{"formula": "WSe2:Nb ([Nb] = 10^20.1 cm⁻³, growth temperature 1100 °C, anion share 0.6)", "xc": "Our DFT code (r²SCAN)", "log10 of the holes per cm³": 20.10, "acceptor level [eV]": 0.0823, "log10 of the solubility per cm³": 21.08, "supersaturation [eV]": -0.617}
{"formula": "GaAs, doped with 10^18.85 cm⁻³ Be, grown at 900 °C with anion share 0.78", "xc": "VASP (PBEsol)", "log10 of the holes per cm³": 18.85, "acceptor level [eV]": 0.0202, "supersaturation [eV]": -1.01}
{"formula": "BP, doped with 10^19.3 cm⁻³ Si, grown at 1100 °C with anion share 0", "xc": "Our DFT code (r²SCAN)", "log10 of the holes per cm³": 19.30, "acceptor level [eV]": 0.0762, "log10 of the compensating charge per cm³": 15.65, "supersaturation [eV]": -0.0974}
{"formula": "WS2:Nb ([Nb] = 10^20.6 cm⁻³, growth temperature 1000 °C, anion share 0.75)", "xc": "VASP (PBEsol with hybrid band edges)", "log10 of the holes per cm³": 20.60, "acceptor level [eV]": 0.186, "supersaturation [eV]": 0.144}
{"formula": "350 °C-grown CuI + 20% CuBr alloy (anion share 0.81, Li dopant at 10^16.5 atoms/cm³)", "xc": "VASP (PBEsol with hybrid band edges)", "log10 of the holes per cm³": 18.93, "acceptor level [eV]": 0.167, "log10 of the compensating charge per cm³": 18.41}
{"formula": "1000 °C-grown GaP + 35% GaAs alloy (anion share 0.45, Zn dopant at 10^16 atoms/cm³)", "xc": "Our DFT code (r²SCAN)", "log10 of the holes per cm³": 16.00, "acceptor level [eV]": 0.0358, "supersaturation [eV]": -1.72}
{"formula": "WSe2 with 10% WS2, doped with 10^19.42 cm⁻³ Nb, grown at 1025 °C with anion share 0.7", "xc": "VASP (PBEsol)", "log10 of the holes per cm³": 19.14, "log10 of the solubility per cm³": 21.16, "supersaturation [eV]": -0.960}
{"formula": "10^20.27 cm⁻³ Al-doped 4H-SiC from growth at 2200 °C and anion share 1", "xc": "HSE06 defect energies in mass action", "log10 of the holes per cm³": 19.33, "log10 of the compensating charge per cm³": 17.46, "supersaturation [eV]": -0.0295}
{"formula": "SnSe:Ag ([Ag] = 10^20.37 cm⁻³, growth temperature 670 °C, anion share 1)", "xc": "VASP (PBEsol with hybrid band edges)", "log10 of the holes per cm³": 20.17, "acceptor level [eV]": 0.00916, "log10 of the compensating charge per cm³": 19.01, "supersaturation [eV]": 0.176}
{"formula": "CuScO2 grown in a hydrogen ambient (10^−2 bar, 1100 °C, anion share 0.53, Cu share 1) with Mg at a doping level of 10^20.2 cm⁻³ and given a post-growth anneal at 775 °C", "xc": "HSE06 defect energies in mass-action equilibrium", "remark": "hydrogen from H2 or its compound with the anion, whichever gives it the lower chemical potential", "log10 of the holes per cm³": 19.31, "log10 of the compensating charge per cm³": 17.48, "supersaturation [eV]": 0.0310}
{"formula": "SnSe, doped with 10^18.1 cm⁻³ Na, grown at 300 °C with anion share 1", "xc": "VASP (PBEsol with hybrid band edges)", "log10 of the holes per cm³": 18.22, "supersaturation [eV]": -0.295}
{"formula": "BP, doped with 10^19 cm⁻³ Be and 10^18.5 cm⁻³ N, grown at 975 °C with anion share 0.5", "xc": "Our DFT code (r²SCAN)", "log10 of the holes per cm³": 18.78, "supersaturation [eV]": 1.63}